DFT results

TaCl5 on amorphous HfO2 with fluorine at 6.7 per nm² (undissociated, 0.84 molecules/nm²) was studied in ωB97M-V//r2SCAN+rVV10 (remark: not checked against measurements; one small patch, and a learned potential made the glass; the surface is metastable, as it has a lower form), where its adsorbate binding energy Eb (more negative = stronger binding) equals -2.06 eV.
Within HSE06-D3(BJ)//r2SCAN+rVV10, the reaction O-Si(NCO)3* + H2O → O-Si(NCO)2(OH)* + HNCO (co-reactant's ligand exchange; following O-H* + Si(NCO)4 → O-Si(NCO)3* + HNCO; the grafted Si is bonded to one O of the surface) on OH-covered a-SiO2 with 4.1 OH sites per nm² (calculated in a cell of 1.45 square nanometers) (remark: not checked against measurements; one patch of a glass that a learned potential made) is found to have a reactant adsorption energy (negative if bound) of -0.50 eV, an energy of the separated products relative to the separated reactants of -0.09 eV, a reaction energy ΔE from non-interacting reactants to adsorbed products, desorption not included of -0.83 eV and a desorption energy of the gaseous byproduct of 0.75 eV.